formula	theory	remark	result
PbFCl-type LaSF(001) with a 1T-PdTe₂(0001) overlayer	r2SCAN+rVV10 with HSE06 band edges	this method failed a lab check: a barrier's change between two metals on one substrate	φBn 0.244 eV; φBp 2.11 eV
fcc Au(111) on a hexagonal Sc₂O₂S(0001) substrate	r2SCAN+rVV10	this method failed a lab check: work of separation	work of interfacial separation 0.647 J m-2
Cmcm CsCuO(010) on P63/mmc MoSe2(0001), fit 2	r2SCAN+rVV10	-	work of interfacial separation 0.296 J m-2; shortest film–substrate distance 3.77 Å; interface dipole Δ -2.34 eV
Bi on Cd2SeTe(001)	r2SCAN	-	interfacial energy 0.470 J m-2
hexagonal Sc₅Si₃(0001) on a hexagonal ZnS(0001)A [4H polytype] substrate	r2SCAN+rVV10	-	shortest film–substrate distance 2.49 Å; interface dipole Δ -2.85 eV
AlAs0.375P0.625/AlAs0.5625P0.4375 on GaAs(001)	HSE06+SOC	-	Ec(AlAs₀.₅₆₂₅P₀.₄₃₇₅) - Ec(AlAs₀.₃₇₅P₀.₆₂₅) 0.0716 eV; Ev(AlAs₀.₃₇₅P₀.₆₂₅) - Ev(AlAs₀.₅₆₂₅P₀.₄₃₇₅) -0.0533 eV; theoretical band gap Eg of AlAs₀.₃₇₅P₀.₆₂₅ 1.90 eV; theoretical band gap Eg of AlAs₀.₅₆₂₅P₀.₄₃₇₅ 1.91 eV
cubic FeS₂(100) on a cubic PbTiO₃(100) substrate	r2SCAN+rVV10	-	work of interfacial separation 0.905 J m-2; shortest film–substrate distance 2.60 Å; interface dipole Δ -0.522 eV
R-3m RbDyO2(0001) on P42/mnm GeO2(100), fit 2	r2SCAN+rVV10	-	work of interfacial separation 0.514 J m-2; shortest film–substrate distance 3.00 Å; interface dipole Δ -4.22 eV
KₓAg₁₋ₓNbO₃ (x = 0.5)/KNbO₃ heterojunction (substrate: SrTiO₃(001))	a dielectric-dependent hybrid+SOC	this method failed a lab check: barrier for electrons	Ec(KNbO₃) - Ec(K₀.₅Ag₀.₅NbO₃) -0.120 eV
tetragonal CuAlS₂(110)/trigonal Mg₃Nb₆O₁₁(112̄0) interface	r2SCAN+rVV10 with HSE06 band edges	-	Ev(CuAlS₂) - Ev(Mg₃Nb₆O₁₁) -1.05 eV; Ec(CuAlS₂) - Ec(Mg₃Nb₆O₁₁) 0.907 eV
Si₁₋ₓGeₓ (x = 0.875)/AlP₁₋ₓSbₓ (x = 0.1875) heterojunction (substrate: AlAs₀.₅P₀.₅(110))	HSE06+SOC	-	Ev(Si₀.₁₂₅Ge₀.₈₇₅) - Ev(AlP₀.₈₁₂₅Sb₀.₁₈₇₅) 1.08 eV; theoretical band gap Eg of Si₀.₁₂₅Ge₀.₈₇₅ 0.772 eV; theoretical band gap Eg of AlP₀.₈₁₂₅Sb₀.₁₈₇₅ 1.54 eV
tetragonal ZnF₂(100) on a tetragonal CuBSe₂(101) substrate	r2SCAN+rVV10	-	work of interfacial separation 0.434 J m-2; shortest film–substrate distance 2.04 Å; interface dipole Δ 0.800 eV
trigonal SrZn₂P₂(101̄1) on a fergusonite GdNbO₄(110) substrate	r2SCAN+rVV10	-	work of interfacial separation 0.827 J m-2; shortest film–substrate distance 2.07 Å; interface dipole Δ 1.32 eV
tetragonal TiAl₃(112) on a rhombohedral LaAlO₃(101̄4) substrate	r2SCAN+rVV10	-	shortest film–substrate distance 1.83 Å; interface dipole Δ 1.06 eV
orthorhombic BaCO₃(101) on a hexagonal GaN(112̄0) substrate, fit 2	r2SCAN+rVV10	-	work of interfacial separation 0.783 J m-2; shortest film–substrate distance 1.97 Å; interface dipole Δ -1.84 eV
rhombohedral B(101̄1) on a zinc-blende AlSb(111)B substrate	r2SCAN+rVV10	-	work of interfacial separation 2.25 J m-2; shortest film–substrate distance 2.06 Å; interface dipole Δ 0.486 eV
trigonal TiS₂(0001) on an orthorhombic BaSiO₃(001) substrate	r2SCAN+rVV10	-	work of interfacial separation 0.333 J m-2; shortest film–substrate distance 2.90 Å; interface dipole Δ 0.802 eV
InGaAs₂(110) contacted by Tm	r2SCAN with HSE06 band edges	this method failed a lab check: a barrier's change between two contacts on one III–V crystal; this method failed a lab check: a barrier's change between two nitrides or other such compounds on Si or Ge; 4f levels left out	φBn -0.315 eV; φBp 0.834 eV
CuAu(101) on CaF2(111) (fluorite structure)	r2SCAN+rVV10	-	separation between the metal and substrate slabs 2.48 Å
Immm Ti3B4(001) on Amm2 La4O4Se3(110)	r2SCAN+rVV10	this method failed a lab check: work of separation	work of interfacial separation 2.06 J m-2
tetragonal Sn(100) on an AuCu3-type TmIn₃(111) substrate	r2SCAN+rVV10	-	work of interfacial separation 1.22 J m-2; shortest film–substrate distance 3.22 Å; work function of Sn minus that of TmIn₃ -0.0365 eV
rock-salt LiI(111) on a hexagonal Li₃P(101̄0) substrate, fit 4	r2SCAN+rVV10	-	work of interfacial separation 0.581 J m-2; shortest film–substrate distance 2.47 Å; interface dipole Δ 0.438 eV
body-centered tetragonal In(110) on an InSe(0001) [P6̄m2] substrate	r2SCAN+rVV10	-	shortest film–substrate distance 3.39 Å; interface dipole Δ -0.245 eV
1L-WS₂/1L-BiOI	r2SCAN+rVV10 with HSE06 band edges	-	Ec(WS₂) - Ec(BiOI) 0.967 eV
AlGaAs₂(110) contacted by LaSi	r2SCAN	-	interfacial energy -0.612 J m-2
P21/m TiS3(001) on R-3m SrZrN2(10-14)	r2SCAN+rVV10 with HSE06 band edges	-	Ev(TiS₃) - Ev(SrZrN₂) -0.690 eV; Ec(TiS₃) - Ec(SrZrN₂) -0.751 eV
β-ZrMo₂O₈(001)/cubic GaAs(110) interface	r2SCAN+rVV10 with HSE06 band edges	-	Ev(ZrMo₂O₈) - Ev(GaAs) -3.87 eV; Ec(ZrMo₂O₈) - Ec(GaAs) -0.843 eV
hexagonal WB₂(0001) on a spinel Mg₂GeO₄(111) substrate	r2SCAN+rVV10	-	shortest film–substrate distance 2.03 Å; interface dipole Δ -1.01 eV
tetragonal TeO₂(100)/cubic Cs₂TeCl₆(100) interface	r2SCAN+rVV10 with HSE06 band edges	-	Ev(TeO₂) - Ev(Cs₂TeCl₆) -0.778 eV; Ec(TeO₂) - Ec(Cs₂TeCl₆) 0.159 eV
1L-MoSeS/1L-MoSe₂	r2SCAN+rVV10	-	adhesion energy 17.4 meV/Å^2; separation between the two sheets 3.46 Å; interface dipole Δ 0.0704 eV
Fddd TiGe2(111) on Pnma CaH2(011)	r2SCAN+rVV10	this method failed a lab check: work of separation	work of interfacial separation 1.14 J m-2
P21/m TiS3(001) on P42/mnm GeO2(110)	r2SCAN+rVV10	-	work of interfacial separation 0.292 J m-2; shortest film–substrate distance 2.99 Å; interface dipole Δ -0.156 eV